Calculated properties

- ordered In0.5Ga0.5S0.25Se0.75 (R3m, rhombohedral), -1.6% equibiaxial strain in (0001): PBE+D3(BJ) computed band gap 0.7 eV
- TaNb5N6 (tantalum niobium nitride) (C2/m, monoclinic), -2% equibiaxial strain in (001): optB88-vdW computed band gap 0.0 eV
- MoNbSe4 (molybdenum niobium selenide) (P-6m2, hexagonal), under an applied pressure of 8 GPa: GFN1-xTB (tight binding) computed band gap 0.0 eV
- MgCdSn2O6 (R3), at 5 GPa: HSE06@PBE computed band gap 3.5 eV
- ScBO3 (scandium orthoborate) (R-3c, rhombohedral), constrained to the AlBO3 lattice: r²SCAN computed band gap 5.6 eV
- Bi2S3 (bismuth sulphide), two-dimensional crystal: WC computed band gap 1.0 eV
- NbCrN2 (niobium chromium nitride) (P3m1, trigonal): GGA-PBE computed band gap 0.0 eV
- CsLaSn2O6 (cesium lanthanum tin oxide) (I-42m, tetragonal): GGA-PBEsol computed band gap 1.0 eV
- ordered Li4Sr0.5Ca0.5B2O6 (P2/m, monoclinic): GGA-PBE computed band gap 4.6 eV
- Ba3ZnP2S (P4/mmm), at 1.5 GPa: r²SCAN computed band gap 0.5 eV
- ordered KTa0.5Nb0.5O3 (P4/mmm, tetragonal): HSE06@PBE computed band gap 3.4 eV [expt.: KTa0.5Nb0.5O3 (alloy): band gap 3.6 eV]
- MgPb intermetallic (Pmma, orthorhombic), +1% uniaxial deformation along [010]: GGA-PBEsol computed band gap 0.0 eV